First-principles data

Calculations on interstitial C in diamond-cubic Ge in Fd-3m (at the measured lattice, charge +1, spin 1/2, about C2v symmetry, nucleus: Ge with 1 C at 1.95 Å and 3 Ge at 2.43 to 2.55 Å, 1.95 Å from the atom with the most spin, mean of 2 alike) with HSE (remark: the isotropic part lacks core polarization) yield a principal ⁷³Ge hyperfine value (smallest in size) of 9.43 MHz, a principal ⁷³Ge hyperfine value (middle in size) of 10.4 MHz and a principal ⁷³Ge hyperfine value (largest in size) of 11.4 MHz.

With HSE, we obtain for the Hf–Ge complex (Hf_{Al}–Ge_{Al}) in wurtzite AlN in P6_3mc (charge +1, spin 1/2, about C1 symmetry, nucleus: Ge with 4 N at 1.91 to 1.94 Å, part of the defect and with the most spin) (remark: this charge is never the stable one; the isotropic part lacks core polarization) a principal ⁷³Ge hyperfine value (smallest in size) of -110 MHz, a principal ⁷³Ge hyperfine value (middle in size) of -110 MHz and a principal ⁷³Ge hyperfine value (largest in size) of -137 MHz.

Calculations on the vacancy–N complex (V_{O}–N_{O}) in rutile GeO2 (charge 0, spin 1/2, about C2v symmetry, nucleus: Ge with 6 O at 1.87 to 1.92 Å, 5.33 Å from the atom with the most spin, mean of 4 alike) with HSE (remark: this charge is never the stable one; the isotropic part lacks core polarization) yield a principal ⁷³Ge hyperfine value (smallest in size) of -9.90 MHz, a principal ⁷³Ge hyperfine value (middle in size) of -9.92 MHz and a principal ⁷³Ge hyperfine value (largest in size) of -10.2 MHz.

With HSE, we obtain for substitutional Hg on the Si site (Hg_{Si}) in zinc-blende SiGe (an ordered alloy, charge 0, spin 1, about C3v symmetry, nucleus: Ge with 4 Si at 2.40 to 2.41 Å, 3.83 Å from the atom with the most spin, mean of 6 alike) (remark: the ground state is unsure; the isotropic part lacks core polarization) a principal ⁷³Ge hyperfine value (smallest in size) of -1.91 MHz, a principal ⁷³Ge hyperfine value (middle in size) of -1.99 MHz and a principal ⁷³Ge hyperfine value (largest in size) of -5.23 MHz.